Simulation summary

the SrZn2Ge2(100) surface [P4/nmm] (film thickness 8.7 Å) was studied in MS-B86bl, where its work function Φ equals 3.59 eV.
the HfTaC2(101) surface [P4/nmm] (film thickness 9.0 Å) was studied in HSE03, where its work function Φ equals 4.26 eV.
Within DFT (r2SCAN), the SrNi4In2(101) surface [I4/mcm] (film thickness 8.3 Å) is found to have a work function Φ of 3.47 eV.
the Ta5Pt(100) surface [C2/m] (film thickness 4.8 Å) was studied in DFT (PBEsol), where its work function Φ equals 3.74 eV.
Within SG4, the ZnSnBi2(110) surface [I-42d] (film thickness 6.9 Å) is found to have a work function Φ of 4.22 eV.
Within HSE12s, the Pd6SnTe2(100) surface [I4mm] (film thickness 4.0 Å) (remark: doubtful: the k-mesh, or the interpolation on it, may be too coarse) is found to have a work function Φ of 4.89 eV.
the In2GaP2Sb(100) surface [I-4m2] (film thickness 6.3 Å) was studied in SCAN+rVV10 (remark: doubtful), where its work function Φ equals 4.67 eV.
The (0001) surface of TiZn3 [P63/mmc] (4.3 Å film) was studied in DFT (PBEsol), where its work function Φ equals 4.49 eV.
Within HSE03, a (010) surface slab of CaMg5Sn6 (~14 Å thick ({110} of the parent tetragonal lattice), outermost Mg replaced by Zn) is found to have a work function Φ of 4.13 eV.
Within rev-vdW-DF2, a (11-20) surface slab of Mg3Pd (t ≈ 12 Å, outermost Mg atoms replaced with Li) is found to have a work function Φ of 3.44 eV.
Within hybrid DFT (HSE06), Co at the Ti position in a sheet of TiZrTaSe6 (sublattice concentration 1/4) is found to have a work function Φ of 5.09 eV.
The (100) surface of VPd7 [I4/mmm] (7.7 Å film) was studied in r2SCAN+rVV10, where its work function Φ equals 4.96 eV.
the CaScSe2(10-10) surface [R-3m] (film thickness 5.7 Å) was studied in DFT (r2SCAN), where its work function Φ equals 3.38 eV.
the Sc3MnAl3Si2(10-10) surface [P-62m] (film thickness 17.1 Å) was studied in DFT (PBEsol) (remark: not the ground state), where its work function Φ equals 3.42 eV.
the MgAgAs-type ErPtSb(110) surface (film thickness 4.6 Å) was studied in DFT (PBEsol), where its work function Φ equals 3.41 eV.
The (101) surface of Ca2Ag [I4/mcm] (12.2 Å film) was studied in r2SCAN+SOC, where its work function Φ equals 2.83 eV.
Within hybrid DFT (HSE06), the (110) surface of V2Al3 [P4132] (9.4 Å film) is found to have a work function Φ of 4.20 eV.
the MnRhP(010) surface [Pnma] (film thickness 5.4 Å) was studied in DFT (r2SCAN) (remark: doubtful), where its work function Φ equals 4.53 eV.
Within DFT (r2SCAN), the SrAg2SbAs(100) surface [P4/nmm] (film thickness 4.6 Å) is found to have a work function Φ of 4.28 eV.
The (100) surface of Li2RuSnO6 [Pnn2] (7.4 Å film) was studied in DFT (r2SCAN), where its work function Φ equals 6.07 eV.
Within DFT (r2SCAN), the NbMo2Pt(110) surface [Ama2] (film thickness 10.2 Å) is found to have a work function Φ of 4.33 eV.
Within DFT (PBEsol), a (0001) surface slab of Ti3W4 (t_film ≈ 13 Å, surface ∥ parent {111}_cubic) is found to have a work function Φ of 4.62 eV.
Ge at the Sb position (site 2 of 4) in a sheet of In2Sb4Se4Te5 (sublattice concentration 1/8) was studied in WC (remark: doubtful: the cells may differ in a second way, such as a distortion that only some of them made, so their differences needn't come from the stated change), where its work function Φ equals 5.06 eV.
Within hybrid DFT (HSE06), the (10-11) surface of WPd4 [R-3m] (7.1 Å film) is found to have a work function Φ of 4.83 eV.